hybrid DFT (HSE06) predicts that PtNi₃S₆ in R3 has a N(E) within ~0.4 eV of EF of 0.442 states/eV per atom.
DFT-PBEsol predicts that Au₂ZnO₄ in Fd3̄m (remark: doubtful: a missing or small moment may come from starting with too little spin, or none) has a N(E) within ~0.4 eV of EF of 1.057 states/eV per atom.
DFT-PBEsol predicts that Y₂Pt in Pnma has a N(E) within ~0.4 eV of EF of 0.926 states/eV per atom.
DFT-PBEsol gives Nb₁₁W in Immm (pressure: 20 GPa) a N(E) within ~0.4 eV of EF of 1.177 states/eV per atom.
LAK gives Ti₃Ru₄Ni₂Al₃ in P3m1 a N(E) within ~0.4 eV of EF of 0.502 states/eV per atom.
DFT-PBEsol predicts that Hf₅Ga₄ in P6₃/mcm has a N(E) within ~0.4 eV of EF of 0.854 states/eV per atom.
MS0 predicts that MgPd₂Zn in Fm3̄m (remark: doubtful: the k-mesh, or the interpolation on it, may be too coarse) has a N(E) within ~0.4 eV of EF of 0.331 states/eV per atom.
DFT-PBEsol gives Hf₃PtS₄Te₄ in R3m (fixed Re₃PtS₄Te₄ cell) a N(E) within ~0.4 eV of EF of 0.318 states/eV per atom.
LAK predicts that MnAl₁₂ in Im3̄ (+0.75% (001) biaxial strain) has a N(E) within ~0.4 eV of EF of 0.261 states/eV per atom.
DFT-PBEsol gives PtAu₃Cu₂Al₁₀ in Amm2 a N(E) within ~0.4 eV of EF of 0.322 states/eV per atom.
DFT-PBEsol gives AgAlTe2 in Amm2 (remark: doubtful: it relaxed to a cell whose proportions differ from the given one's by over 8%) a N(E) within ~0.4 eV of EF of 0.187 states/eV per atom and an energy relative to the I4̄2d ordering of 97.08 meV/atom.
BEEF-vdW gives W₉Nb₂ in C2/m a N(E) within ~0.4 eV of EF of 0.416 states/eV per atom.